Calculated properties

Crystal  Symmetry  Theory  Cell volume per atom [Å³ per atom]
Cs2Fe2AuO3  R32  r2SCAN meta-GGA  22.8